Simulation summary

At the r2SCAN+rVV10 level, a 5-atom Cu cluster on Si(111), with one CH3 on each top Si atom (lowest form found, unreacted with the surface) (remark: this method missed its lab check; an atom lies within the surface; may include a change of the surface itself; includes the cost of raising sunken adatoms to the surface) shows a −E_form per atom of the adsorbed cluster, relative to isolated adatoms (positive = stable) of -0.19 eV and a binding energy of one atom to the rest of the adsorbed cluster, relative to an isolated adatom (positive if bound) of 0.30 eV.
At the RPBE level, an adsorbed manganese cluster of 2 atoms on clean TiN(100) (most stable cluster geometry obtained, surface reaction not included) (remark: the same calculation in r2SCAN+rVV10 missed its lab check) shows a −E_form per atom of the adsorbed cluster, relative to isolated adatoms (positive = stable) of 0.47 eV, a binding energy of one atom to the rest of the adsorbed cluster, relative to an isolated adatom (positive if bound) of 0.94 eV and an E_b/n relative to isolated gas-phase atoms (positive = bound) of 1.49 eV.
At the DFT-PBEsol level, Ni_6 on clean α-Al₂O₃(0001) (most stable cluster geometry obtained, surface reaction not included) (remark: the same calculation in r2SCAN+rVV10 missed its lab check; the flat form isn't level) shows a −E_form per atom of the adsorbed cluster, relative to isolated adatoms (positive = stable) of 1.82 eV, a binding energy of one atom to the rest of the adsorbed cluster, relative to an isolated adatom (positive if bound) of 2.47 eV, an excess energy per atom relative to the bulk metal of 1.66 eV, an E_b/n relative to isolated gas-phase atoms (positive = bound) of 3.80 eV, a fragmentation energy into adsorbed clusters of 4 and 2 atoms of 2.53 eV and a fragmentation energy into adsorbed clusters of 3 and 3 atoms of 3.07 eV.
At the DFT-PBEsol level, adsorbed Al cluster of size n = 4 on Rh(111) (most stable cluster geometry obtained, surface reaction not included) (remark: the same calculation in r2SCAN+rVV10 missed its lab check; a larger cell may hold a lower, longer shape) shows a −E_form per atom of the adsorbed cluster, relative to isolated adatoms (positive = stable) of 0.15 eV, a binding energy of one atom to the rest of the adsorbed cluster, relative to an isolated adatom (positive if bound) of 0.12 eV, an excess energy per atom relative to the bulk metal of -1.09 eV, an E_b/n relative to isolated gas-phase atoms (positive = bound) of 4.90 eV and a fragmentation energy into adsorbed clusters of 2 and 2 atoms of 0.45 eV.
According to r2SCAN+rVV10, an adsorbed ruthenium cluster of 2 atoms on clean RuO₂(110) (most stable cluster geometry obtained, surface reaction not included) (remark: this method missed its lab check; rests on an intact structure that is metastable against reacting with the surface; the slab's magnetism may be an artefact) has a −E_form per atom of the adsorbed cluster, relative to isolated adatoms (positive = stable) of 0.76 eV, a binding energy of one atom to the rest of the adsorbed cluster, relative to an isolated adatom (positive if bound) of 1.52 eV, an excess energy per atom relative to the bulk metal of 2.32 eV and an E_b/n relative to isolated gas-phase atoms (positive = bound) of 4.35 eV.
According to RPBE, adsorbed Au cluster of size n = 5 on Pt(111) (most stable cluster geometry obtained, surface reaction not included) (remark: the same calculation in r2SCAN+rVV10 missed its lab check; a larger cell may hold a lower, longer shape) has a −E_form per atom of the adsorbed cluster, relative to isolated adatoms (positive = stable) of 0.11 eV, a binding energy of one atom to the rest of the adsorbed cluster, relative to an isolated adatom (positive if bound) of 0.23 eV, an excess energy per atom relative to the bulk metal of 0.03 eV, an E_b/n relative to isolated gas-phase atoms (positive = bound) of 2.43 eV and a fragmentation energy into adsorbed clusters of 3 and 2 atoms of 0.33 eV.
According to HSE06+D3(BJ)//r2SCAN+rVV10, a supported Ni_2 cluster on a single layer of MoS₂ (most stable cluster geometry obtained, surface reaction not included) (remark: the same calculation in r2SCAN+rVV10 missed its lab check; the program warned about an electronic state) has a −E_form per atom of the adsorbed cluster, relative to isolated adatoms (positive = stable) of 0.02 eV, a binding energy of one atom to the rest of the adsorbed cluster, relative to an isolated adatom (positive if bound) of 0.04 eV and an E_b/n relative to isolated gas-phase atoms (positive = bound) of 2.44 eV.
At the DFT-PBEsol level, a 3-atom Mo cluster on α-cristobalite SiO2(101) with 4.9 Cl per nm² (lowest form found, unreacted with the surface) (remark: the same calculation in r2SCAN+rVV10 missed its lab check; rests on an intact structure that is metastable against reacting with the surface; the flat form isn't level) shows a −E_form per atom of the adsorbed cluster, relative to isolated adatoms (positive = stable) of 2.63 eV, a binding energy of one atom to the rest of the adsorbed cluster, relative to an isolated adatom (positive if bound) of 3.25 eV, an excess energy per atom relative to the bulk metal of 4.39 eV and an E_b/n relative to isolated gas-phase atoms (positive = bound) of 2.73 eV.
According to r2SCAN+rVV10, adsorbed Cu cluster of size n = 2 on Ag(111) (most stable cluster geometry obtained, surface reaction not included) (remark: this method missed its lab check) has a −E_form per atom of the adsorbed cluster, relative to isolated adatoms (positive = stable) of 0.13 eV, a binding energy of one atom to the rest of the adsorbed cluster, relative to an isolated adatom (positive if bound) of 0.26 eV, an excess energy per atom relative to the bulk metal of 1.25 eV and an E_b/n relative to isolated gas-phase atoms (positive = bound) of 2.88 eV.
According to RPBE, a 2-atom Pd cluster on Ru(0001), with a full layer of H in fcc hollows (putative global minimum, including any reaction with the surface) (remark: the same calculation in r2SCAN+rVV10 missed its lab check; it reacts with the surface, and a lower structure may well be missing) has a −E_form per atom of the adsorbed cluster, relative to isolated adatoms (positive = stable) of 0.29 eV and an E_b/n relative to isolated gas-phase atoms (positive = bound) of 2.65 eV.
According to DFT-PBEsol, a 3-atom cobalt nucleus on clean θ-TaN(0001) (Ta-terminated) (most stable cluster geometry obtained, surface reaction not included) (remark: the same calculation in r2SCAN+rVV10 missed its lab check; its magnetic state differs between methods) has a −E_form per atom of the adsorbed cluster, relative to isolated adatoms (positive = stable) of 0.00 eV, a binding energy of one atom to the rest of the adsorbed cluster, relative to an isolated adatom (positive if bound) of 0.06 eV, an excess energy per atom relative to the bulk metal of 0.15 eV and an E_b/n relative to isolated gas-phase atoms (positive = bound) of 5.67 eV.
According to rev-vdW-DF2, a 6-atom Co nanocluster on a single-layer 1T-HfS₂ nanosheet (most stable cluster geometry obtained, surface reaction not included) (remark: the same calculation in r2SCAN+rVV10 missed its lab check; a larger cell may hold a lower, longer shape; rests on an intact structure that is metastable against reacting with the surface; the flat form isn't level) has a −E_form per atom of the adsorbed cluster, relative to isolated adatoms (positive = stable) of -0.16 eV, an excess energy per atom relative to the bulk metal of 1.34 eV, an E_b/n relative to isolated gas-phase atoms (positive = bound) of 3.83 eV, a fragmentation energy into adsorbed clusters of 4 and 2 atoms of -0.49 eV and a fragmentation energy into adsorbed clusters of 3 and 3 atoms of -1.02 eV.
According to r2SCAN+rVV10, Ir_5 on clean α-MoO₃(010) (most stable cluster geometry obtained, surface reaction not included) (remark: this method missed its lab check) has a −E_form per atom of the adsorbed cluster, relative to isolated adatoms (positive = stable) of 0.74 eV, an excess energy per atom relative to the bulk metal of 2.54 eV, an E_b/n relative to isolated gas-phase atoms (positive = bound) of 5.04 eV and a fragmentation energy into adsorbed clusters of 3 and 2 atoms of 1.81 eV.
At the rev-vdW-DF2 level, a 6-atom Mo cluster on bare Si0.5Ge0.5(100), with buckled dimers (p(2×2)) (most stable cluster geometry obtained, surface reaction not included) (remark: the same calculation in r2SCAN+rVV10 missed its lab check; may include a change of the surface itself; an atom lies within the surface; a larger cell may hold a lower, longer shape; rests on an intact structure that is metastable against reacting with the surface) shows a −E_form per atom of the adsorbed cluster, relative to isolated adatoms (positive = stable) of 0.91 eV, an excess energy per atom relative to the bulk metal of 1.37 eV, an E_b/n relative to isolated gas-phase atoms (positive = bound) of 5.39 eV and a fragmentation energy into adsorbed clusters of 3 and 3 atoms of 0.80 eV.
At the r2SCAN+rVV10 level, adsorbed Co cluster of size n = 3 on Al(111) (most stable cluster geometry obtained, surface reaction not included) (remark: this method missed its lab check; rests on an intact structure that is metastable against reacting with the surface) shows a −E_form per atom of the adsorbed cluster, relative to isolated adatoms (positive = stable) of 0.58 eV, a binding energy of one atom to the rest of the adsorbed cluster, relative to an isolated adatom (positive if bound) of 1.09 eV and an E_b/n relative to isolated gas-phase atoms (positive = bound) of 3.74 eV.
At the r2SCAN+rVV10 level, a cluster of 4 Cu atoms on graphene (most stable cluster geometry obtained, surface reaction not included) (remark: this method missed its lab check) shows a −E_form per atom of the adsorbed cluster, relative to isolated adatoms (positive = stable) of 1.40 eV, a binding energy of one atom to the rest of the adsorbed cluster, relative to an isolated adatom (positive if bound) of 1.88 eV, an excess energy per atom relative to the bulk metal of 2.12 eV, an E_b/n relative to isolated gas-phase atoms (positive = bound) of 2.02 eV and a fragmentation energy into adsorbed clusters of 2 and 2 atoms of 1.45 eV.
According to DFT-PBEsol, an adsorbed iridium cluster of 4 atoms on clean ZrN(100) (most stable cluster geometry obtained, surface reaction not included) (remark: the same calculation in r2SCAN+rVV10 missed its lab check) has a −E_form per atom of the adsorbed cluster, relative to isolated adatoms (positive = stable) of 0.85 eV, a binding energy of one atom to the rest of the adsorbed cluster, relative to an isolated adatom (positive if bound) of 1.55 eV, an excess energy per atom relative to the bulk metal of 1.34 eV, an E_b/n relative to isolated gas-phase atoms (positive = bound) of 7.04 eV and a fragmentation energy into adsorbed clusters of 2 and 2 atoms of 1.52 eV.
At the rev-vdW-DF2 level, a supported W_3 cluster on a single layer of MoTe₂ (most stable cluster geometry obtained, surface reaction not included) (remark: the same calculation in r2SCAN+rVV10 missed its lab check; an atom lies within the surface; includes the cost of raising sunken adatoms to the surface; rests on an intact structure that is metastable against reacting with the surface; the flat form isn't level) shows a −E_form per atom of the adsorbed cluster, relative to isolated adatoms (positive = stable) of -0.89 eV and a binding energy of one atom to the rest of the adsorbed cluster, relative to an isolated adatom (positive if bound) of 0.82 eV.
According to r2SCAN+rVV10, adsorbed Bi cluster of size n = 5 on Ti(0001) (most stable cluster geometry obtained, surface reaction not included) (remark: this method missed its lab check; the slab's magnetism may be an artefact) has a −E_form per atom of the adsorbed cluster, relative to isolated adatoms (positive = stable) of 0.00 eV, a binding energy of one atom to the rest of the adsorbed cluster, relative to an isolated adatom (positive if bound) of -0.10 eV and an E_b/n relative to isolated gas-phase atoms (positive = bound) of 4.08 eV.
At the r2SCAN+rVV10 level, a 6-atom Cu cluster on bare β-Si3N4(0001) (lowest form found, unreacted with the surface) (remark: this method missed its lab check; the surface is metastable, as it has a lower form) shows a −E_form per atom of the adsorbed cluster, relative to isolated adatoms (positive = stable) of 0.16 eV, a binding energy of one atom to the rest of the adsorbed cluster, relative to an isolated adatom (positive if bound) of -0.02 eV, an excess energy per atom relative to the bulk metal of 0.30 eV, an E_b/n relative to isolated gas-phase atoms (positive = bound) of 3.84 eV, a fragmentation energy into adsorbed clusters of 4 and 2 atoms of 0.18 eV and a fragmentation energy into adsorbed clusters of 3 and 3 atoms of 0.43 eV.
According to rev-vdW-DF2, an adsorbed cobalt cluster of 2 atoms on clean GaN(10-10) (most stable cluster geometry obtained, surface reaction not included) (remark: the same calculation in r2SCAN+rVV10 missed its lab check) has a −E_form per atom of the adsorbed cluster, relative to isolated adatoms (positive = stable) of 0.94 eV, a binding energy of one atom to the rest of the adsorbed cluster, relative to an isolated adatom (positive if bound) of 1.88 eV, an excess energy per atom relative to the bulk metal of 1.68 eV and an E_b/n relative to isolated gas-phase atoms (positive = bound) of 3.49 eV.
According to DFT-PBEsol, a 2-atom Mo cluster on Mo(110), with half a layer of O in threefold hollows (2×1) (putative global minimum, including any reaction with the surface) (remark: the same calculation in r2SCAN+rVV10 missed its lab check; it reacts with the surface, and a lower structure may well be missing) has a −E_form per atom of the adsorbed cluster, relative to isolated adatoms (positive = stable) of 1.01 eV, an excess energy per atom relative to the bulk metal of 1.25 eV and an E_b/n relative to isolated gas-phase atoms (positive = bound) of 5.87 eV.
At the rev-vdW-DF2 level, a supported Cu_5 cluster on a single layer of WSe₂ (most stable cluster geometry obtained, surface reaction not included) (remark: the same calculation in r2SCAN+rVV10 missed its lab check) shows a −E_form per atom of the adsorbed cluster, relative to isolated adatoms (positive = stable) of 1.06 eV, a binding energy of one atom to the rest of the adsorbed cluster, relative to an isolated adatom (positive if bound) of 1.50 eV, an excess energy per atom relative to the bulk metal of 1.53 eV, an E_b/n relative to isolated gas-phase atoms (positive = bound) of 2.07 eV and a fragmentation energy into adsorbed clusters of 3 and 2 atoms of 1.75 eV.
According to DFT-PBEsol, an adsorbed Ir2 cluster on otherwise adsorbate-free wurtzite ZnO(10-10) (most stable cluster geometry obtained, surface reaction not included) (remark: the same calculation in r2SCAN+rVV10 missed its lab check; rests on an intact structure that is metastable against reacting with the surface) has a −E_form per atom of the adsorbed cluster, relative to isolated adatoms (positive = stable) of 1.42 eV, a binding energy of one atom to the rest of the adsorbed cluster, relative to an isolated adatom (positive if bound) of 2.83 eV, an excess energy per atom relative to the bulk metal of 3.89 eV and an E_b/n relative to isolated gas-phase atoms (positive = bound) of 4.49 eV.